Computed values

a free-standing (001) film of 12 cation layers cut from tetragonal (P42/nmc) HfO2, indexed on a 3.6 × 3.6 × 5.2 Å cell, bare by PBEsol on r2SCAN+rVV10 geometries (remark: not checked against measurements) -> E_surf (mean of both faces) 1.45 J/m², ΔE vs. bulk monoclinic (P21/c) 325.9 meV per cation, parent-crystal ΔE vs. bulk monoclinic (P21/c) 134.8 meV per cation, magnitude of the vacuum-level step across the film 0.00 eV